Calculated properties

[GGA-PBEsol] Sr2NbSnO6 (P4/mmm): elastic constant C33 = 276.9 GPa, elastic constant C44 = 65.47 GPa, Poisson's ratio (Hill average) = 0.230, longitudinal speed of sound in a polycrystal = 6.246 km/s, transverse speed of sound in a polycrystal = 3.698 km/s, elastic Debye temperature = 513.6 K
[rVV10] PbCdS2 (P4/mmm), lattice parameters set to SnCdS2 values: elastic constant C33 = 153.1 GPa, elastic constant C44 = 20.40 GPa
[GGA-PBE] HgSrN (P42/mmc): elastic constant C33 = 75.44 GPa, elastic constant C44 = 15.16 GPa, Poisson's ratio (Hill average) = 0.320, longitudinal speed of sound in a polycrystal = 3.223 km/s, transverse speed of sound in a polycrystal = 1.659 km/s, elastic Debye temperature = 195.7 K
[GGA-PBE] InBP2 (P-4m2): elastic constant C33 = 191.4 GPa, elastic constant C44 = 66.83 GPa
[r2SCAN meta-GGA] wurtzite MgO (P63mc): elastic constant C33 = 123.5 GPa, elastic constant C44 = 65.77 GPa, Poisson's ratio (Hill average) = 0.330, longitudinal speed of sound in a polycrystal = 8.111 km/s, transverse speed of sound in a polycrystal = 4.086 km/s, elastic Debye temperature = 600.4 K; vs lab value: MgO (periclase, Fm-3m): longitudinal speed of sound 9.7 km/s (298 K, isotropic aggregate (VRH)), transverse speed of sound 6.05 km/s (298 K, isotropic aggregate (VRH)), Debye temperature 946 K (single crystal); MgO (phase not stated): Poisson's ratio 0.18 (zero pressure)
[DFT-LDA] Al2SeS (P-3m1), on the lattice of Ga2SeS: elastic constant C33 = 52.01 GPa, elastic constant C44 = 12.44 GPa, Poisson's ratio (Hill average) = 0.256
[GFN1-xTB (tight binding)] NbMoS4 (R3m): elastic constant C33 = 92.03 GPa, elastic constant C44 = 4.19 GPa, Poisson's ratio (Hill average) = 0.335
[GGA-PBEsol] GaB5P3As3 (P3m1): elastic constant C33 = 331.7 GPa, elastic constant C44 = 83.06 GPa, Poisson's ratio (Hill average) = 0.219, Vickers hardness (empirical estimate) = 13.63 GPa, longitudinal speed of sound in a polycrystal = 7.512 km/s, transverse speed of sound in a polycrystal = 4.508 km/s
[rVV10] WO2 (R3m): elastic constant C33 = 65.85 GPa, elastic constant C44 = 13.60 GPa
[GGA-PBEsol] ScAl3O6 (R3): elastic constant C33 = 356.6 GPa, elastic constant C44 = 116.6 GPa, Poisson's ratio (Hill average) = 0.268, longitudinal speed of sound in a polycrystal = 9.730 km/s, transverse speed of sound in a polycrystal = 5.476 km/s, elastic Debye temperature = 864.7 K
[GGA-PBEsol] wurtzite AlN: elastic constant C33 = 355.6 GPa, elastic constant C44 = 111.8 GPa, Poisson's ratio (Hill average) = 0.253, Vickers hardness (empirical estimate) = 18.09 GPa, longitudinal speed of sound in a polycrystal = 10.55 km/s, transverse speed of sound in a polycrystal = 6.069 km/s; vs lab value: C33 389 GPa (wurtzite, 298 K), C44 118 GPa, Poisson's ratio 0.25 (hexagonal, ceramic), Vickers hardness 12 GPa (wurtzite, ceramic, 298 K), longitudinal speed of sound 10400 m/s, or 10.4 km/s (single crystal, thickness extensional mode), transverse speed of sound 6360 m/s
[GGA-PBE] Li2SrMgP2O8 (P-3): elastic constant C33 = 144.3 GPa, elastic constant C44 = 55.21 GPa, Poisson's ratio (Hill average) = 0.253, longitudinal speed of sound in a polycrystal = 6.848 km/s, transverse speed of sound in a polycrystal = 3.939 km/s, elastic Debye temperature = 585.5 K
[GGA-PBEsol] Th2SbO2I (P4mm), lattice parameters set to Th2AsO2I values: elastic constant C33 = 80.00 GPa, elastic constant C44 = 73.74 GPa, Poisson's ratio (Hill average) = 0.221, longitudinal speed of sound in a polycrystal = 3.999 km/s, transverse speed of sound in a polycrystal = 2.394 km/s, elastic Debye temperature = 286.0 K